With r2SCAN+U, we obtain for Na2CoGeO4 (Pmn2_1, No. 31) a modulus of rigidity of 16 GPa and a modulus of elasticity in tension of 45 GPa.
With r2SCAN with the gap of HSE06, with independent particles, we obtain for SrMg2Sb2 (P-3m1, No. 164) a max. principal optical refractive index extrapolated to zero photon energy of 2.97 and an E0 (Wemple-DiDomenico model) of 3.9 eV.
Calculations on Zr6P2N (C2/m) with r²SCAN yield a second-highest principal plasma energy divided by the highest of 0.75, a solar absorptance αs (flat surface) of 46 %, a luminous transmittance in daylight (10 nm film) of 23 %, a negative of the ratio of the real to the imaginary part of the permittivity at 633 nm of 0.00, a reflectance at 633 nm of 52 % and a polarization-dependent reflectance difference (633 nm) of 5 points.
Calculations on RhAuSn2 (P-3m1, No. 164) with r²SCAN yield a volume of 20.6 Å3/atom.